Simulation summary

## HfZrTi2O8 (Cm)
r2SCAN meta-GGA results
remark: doubtful: it includes the strain energy of another functional's geometry
energy of mixing from ZrTiO4 and HfTiO4 in the C2/m structure: -0.126 meV/atom